* F1 O3 Sc1 Sr2 (P4/nmm, no. 129): HSE06 hybrid DFT lattice constant a 4.055 Å, lattice constant c 12.90 Å, density 4.495 g/cm³, mean distance to the nearest neighbour 2.203 Å
* PbSnMgTe3 (Imm2), +2% biaxial strain in the (100) plane: HSE06 hybrid DFT lattice constant a 4.367 Å, lattice constant b 6.470 Å, lattice constant c 13.56 Å, density 6.351 g/cm³, mean distance to the nearest neighbour 3.051 Å, shortest distance from Sn to its first shell of neighbours 3.072 Å
* Al1 Cu4 Ni2 (R3m, no. 160): GGA-PBEsol lattice constant a 2.561 Å, lattice constant c 42.35 Å, density 8.256 g/cm³, mean distance to the nearest neighbour 2.482 Å
* Al1 Au2 Cu2 Ga3 Ta16 (I422, no. 97): r2SCAN meta-GGA lattice constant a 8.955 Å, lattice constant c 10.17 Å, density 14.88 g/cm³, mean distance to the nearest neighbour 2.613 Å, shortest distance from Al to its first shell of neighbours 2.516 Å, longest distance from Al to its first shell of neighbours 2.697 Å